At the HSE06 on r²SCAN geometries level, a Ga atom (bonded to 4 O; to 5 O without the defect; 3.14 Å from the defect) at an O vacancy holding one H (charge -1; as H on metal; the missing O was bonded to 1 In and 2 Zn; nearest metals Zn at 1.2 Å, In at 1.9 Å, Zn at 2.1 Å, Ga at 3.1 Å and Zn at 3.7 Å) in InGaZnO₄ in a low-density amorphous state at 5.53 g/cm³ (remark: such values missed their lab check; a learned potential made the glass; metals trap two of the electrons, and in HSE06 such forms are almost never as stable as charge +1; includes a lasting rearrangement of the glass) shows a ⁷¹Ga C_Q of -10.6 MHz.